DFT results

Task: estimate the DFT-PBE result for MnFeCoNi2 [Pm] (1 + 1 superlattice).
Answer: mean Fe–neighbor distance (12 nearest neighbors) 2.542 angstrom and mean Mn–neighbor distance (12 nearest neighbors) 2.564 angstrom